First-principles data

Within r²SCAN ΔSCF on r²SCAN+rVV10 geometries, a surface Cu atom (bonded to H and 8 Cu; level with the adsorbate-free surface's top heavy atom; one of 4 alike) beside the adsorbed product of the step NH3 → NH2* + H* (NH3 dissociates at a bond to H) on pristine copper (100) substrate (coverage 0.99 per nm²) (remark: the product may have lower forms) is found to have a core-level Cu 2p3/2 binding energy (from the Fermi level, calibrated to one measured line) of 932.61 eV, a core-level Cu 2p3/2 binding-energy shift (relative to the substrate's own line) of -0.19 eV, an initial-state part of the Cu 2p3/2 shift (relative to the substrate's own line) of -0.45 eV and a final-state (screening) part of the Cu 2p3/2 shift (relative to the substrate's own line) of 0.26 eV.